First-principles data

(101) surface of α-cristobalite SiO₂ with a single-silanol density of 4.9 nm⁻², C atom (in a molecule with no bond to the surface; bonded to 3 H and C; one of 6 alike) of intact adsorbed SiH2(NHtBu)2, coverage 0.61 per nm²
functional: r2SCAN on r2SCAN+rVV10 geometries
ground-state Bader charge of C: -0.03 e
final-state partial charge on C from Bader analysis, including the charge of the core hole: -1.09 e
Bader electrons gained by the adsorbate upon core-hole creation (overestimates the charge transfer): 0.05
spread of initial-state C 1s binding-energy shifts over like sites (maximum minus minimum): 0.16 eV